First-principles data

Formula	Symmetry	Method	Formation energy [eV/atom]
potassium hexafluorocobaltate(III) (K3CoF6)	Fm-3m	r2SCAN meta-GGA	-2.75